gas-phase dissociative electron attachment e⁻ + GaMe2(SMe) → GaMe2⁻ + SMe
functional: r2SCAN-D4//ωB97X-D3(BJ)
remark: not checked against measurements
minimum energy thermochemically required for the reaction at 0 K: 2.60 eV